Simulation summary

RPBE on r²SCAN+rVV10 geometries predicts that a BaTiO₃(001) thin-film capacitor (polar tetragonal P4mm phase) with Ir-terminated IrAl(001) electrodes at zero bias (short circuit) (16 cation planes thick, ending in TiO2 below and BaO above, CsCl-type IrAl strained to fit the film, abrupt single-domain model) (remark: not checked against measurements; the electrode is strained by up to 6.2%; a band edge may be pinned at the Fermi level; carriers spilled into the film in r2SCAN+rVV10, so barriers and fields reflect a pinned band edge, not the interface) has a difference between the polarities in the two interfaces' mean electron barrier (polarized up minus down) of 0.64 eV.

r²SCAN+rVV10 gives a shorted MIM capacitor with a wurtzite Al₀.₆₇Sc₀.₃₃N(0001) dielectric and Mo(110) electrodes (8 cation planes thick, ordered alloy with zigzag chains of the rarer cation, bcc Mo strained to fit the film, abrupt single-domain model, with 1 N added for each outermost cation at its top interface) (remark: not checked against measurements; an electrode reconstructed) a difference between the polarities in the two interfaces' mean electron barrier (polarized up minus down) of -0.13 eV, an energy difference between the polarities (polarized up minus down) of -1.93 J/m² and a voltage on the top electrode that makes both polarities equally stable (to first order) of 0.90 V.

LDA on r²SCAN+rVV10 geometries predicts that tetragonal (P4mm) PbTiO₃(001) sandwiched between short-circuited Pt(001) electrodes (17 cation planes thick, ending in TiO2, fcc Pt strained to fit the film, abrupt single-domain model, with Hf in place of all the outermost cations at its top interface) (remark: not checked against measurements; a band edge may be pinned at the Fermi level) has a difference between the polarities in the two interfaces' mean electron barrier (polarized up minus down) of 0.77 eV.

TASK on r²SCAN+rVV10 geometries predicts that tetragonal (P4mm) KNbO₃(001) sandwiched between short-circuited Al(001) electrodes (16 cation planes thick, ending in NbO2 below and KO above, fcc Al strained to fit the film, abrupt single-domain model) (remark: not checked against measurements; an electrode reconstructed; sensitive to the k-mesh; carriers spilled into the film in r2SCAN+rVV10, so barriers and fields reflect a pinned band edge, not the interface) has a difference between the polarities in the two interfaces' mean electron barrier (polarized up minus down) of -0.14 eV.

RPBE on r²SCAN+rVV10 geometries predicts that (001)-oriented polar orthorhombic Hf₀.₅Zr₀.₅O₂ (space group Pca2_1) between short-circuited (110)-oriented tungsten electrodes (8 cation planes thick, ordered alloy, bcc W strained to fit the film, single domain, polarization counted from cubic fluorite, with Si in place of all the outermost cations at its top interface) (remark: not checked against measurements; an interface reacted) has a difference between the polarities in the two interfaces' mean electron barrier (polarized up minus down) of -0.45 eV and an energy difference between the polarities (polarized up minus down) of 0.29 J/m².

TASK on r²SCAN+rVV10 geometries gives a shorted capacitor of tetragonal (P4mm) PbTiO3 (001) between SrO-ended SrRuO3(001) electrodes (17 cation planes thick, ending in TiO2, cubic perovskite SrRuO3 strained to fit the film, abrupt single-domain model, with Hf in place of all the outermost cations at its top interface) (remark: not checked against measurements; sensitive to spin; a band edge is near the Fermi level in r2SCAN+rVV10, so carriers may spill into the film; carriers spilled into the film in r2SCAN+rVV10, so barriers and fields reflect a pinned band edge, not the interface) a difference between the polarities in the two interfaces' mean electron barrier (polarized up minus down) of 0.70 eV.

RPBE on r²SCAN+rVV10 geometries gives tetragonal (P4mm) PbTiO₃(001) sandwiched between short-circuited Pd(001) electrodes (16 cation planes thick, ending in TiO2 below and PbO above, fcc Pd strained to fit the film, abrupt single-domain model) (remark: not checked against measurements; carriers spilled into the film in r2SCAN+rVV10, so barriers and fields reflect a pinned band edge, not the interface) a difference between the polarities in the two interfaces' mean electron barrier (polarized up minus down) of 0.18 eV.

r²SCAN+rVV10 predicts that (001)-oriented polar orthorhombic Hf₀.₅Zr₀.₅O₂ (space group Pca2_1) between short-circuited titanium-terminated TiN(111) electrodes (8 cation planes thick, ordered alloy, rock-salt TiN strained to fit the film, abrupt single-domain model, polarization counted from cubic fluorite, with 1 O removed for each outermost cation at its top interface) (remark: not checked against measurements; a band edge is near the Fermi level in r2SCAN+rVV10, so carriers may spill into the film) has a difference between the polarities in the two interfaces' mean electron barrier (polarized up minus down) of -0.31 eV.

TASK on r²SCAN+rVV10 geometries predicts that a shorted MIM capacitor with a wurtzite Al₀.₆₇Sc₀.₃₃N(0001) dielectric and Al(111) electrodes (8 cation planes thick, ordered alloy with zigzag chains of the rarer cation, fcc Al strained to fit the film, abrupt single-domain model, with 1/3 N removed and 1/3 O added for each outermost cation at its top interface) (remark: not checked against measurements; an electrode reconstructed) has a difference between the polarities in the two interfaces' mean electron barrier (polarized up minus down) of -0.35 eV.

PBEsol on r²SCAN+rVV10 geometries predicts that a shorted capacitor of tetragonal (P4mm) KNbO3 (001) between TiC(001) electrodes (16 cation planes thick, ending in NbO2 below and KO above, rock-salt TiC strained to fit the film, abrupt single-domain model) (remark: not checked against measurements; the electrode is strained by up to 8.1%; sensitive to the k-mesh; carriers spilled into the film in r2SCAN+rVV10, so barriers and fields reflect a pinned band edge, not the interface) has a difference between the polarities in the two interfaces' mean electron barrier (polarized up minus down) of -0.06 eV.

RPBE on r²SCAN+rVV10 geometries gives a PbTiO₃(001) thin-film capacitor (polar tetragonal P4mm phase) with Rh-terminated RhAl(001) electrodes at zero bias (short circuit) (16 cation planes thick, ending in TiO2 below and PbO above, CsCl-type RhAl strained to fit the film, abrupt single-domain model) (remark: not checked against measurements; the electrode is strained by up to 7.8%; carriers spilled into the film in r2SCAN+rVV10, so barriers and fields reflect a pinned band edge, not the interface) a difference between the polarities in the two interfaces' mean electron barrier (polarized up minus down) of 0.51 eV.

RPBE on r²SCAN+rVV10 geometries predicts that tetragonal (P4mm) PbTiO₃(001) sandwiched between short-circuited V(001) electrodes (16 cation planes thick, ending in TiO2 below and PbO above, bcc V strained to fit the film, abrupt single-domain model) (remark: not checked against measurements; the electrode is strained by up to 7.9%; carriers spilled into the film in r2SCAN+rVV10, so barriers and fields reflect a pinned band edge, not the interface; sensitive to the k-mesh) has a difference between the polarities in the two interfaces' mean electron barrier (polarized up minus down) of 0.14 eV.

PBEsol on r²SCAN+rVV10 geometries gives (111)-oriented polar orthorhombic Hf₀.₅Zr₀.₅O₂ (space group Pca2_1) between short-circuited (0001)-oriented ruthenium electrodes (6 cation planes thick, ordered alloy, hcp Ru strained to fit the film, abrupt single-domain model, polarization counted from cubic fluorite, with 1/2 O added and 1/2 H added for each outermost cation at its top interface) (remark: not checked against measurements) a difference between the polarities in the two interfaces' mean electron barrier (polarized up minus down) of 0.09 eV and an energy difference between the polarities (polarized up minus down) of -0.45 J/m².

r²SCAN+rVV10 gives a wurtzite-type Al₀.₆₇Sc₀.₃₃N(0001) capacitor with Ti-terminated TiN(111) electrodes at zero bias (8 cation planes thick, ordered alloy with zigzag chains of the rarer cation, rock-salt TiN strained to fit the film, abrupt single-domain model, with 1/3 N removed for each outermost cation at its top interface) (remark: not checked against measurements; the electrode is strained by up to 5.6%) a difference between the polarities in the two interfaces' mean electron barrier (polarized up minus down) of -0.51 eV, an energy difference between the polarities (polarized up minus down) of 0.02 J/m² and a voltage on the top electrode that makes both polarities equally stable (to first order) of -0.01 V.